First-principles data

| crystal | space group | case | theory | remark | result |
|---|---|---|---|---|---|
| Mn2GeSe4 | Cmmm | on the lattice of Mn2SnSe4 | optB86b-vdW+SOC | - | net magnetic moment μ 0.0 μB per atom |
| SrVF$_{6}$ | R$\bar{3}$m | +2% biaxial strain in the (11-20) plane | PBEsol+U | - | theoretical E$_{g}$ 1.9 eV |
| ScHOSe | P21/m | - | DFT-PBEsol | without LO-TO splitting | ω$_{max}$(Γ) 3400 cm⁻¹ |
| PbGe | P3m1 | - | DFT-HSE06 | - | theoretical E$_{g}$ 0.0 eV |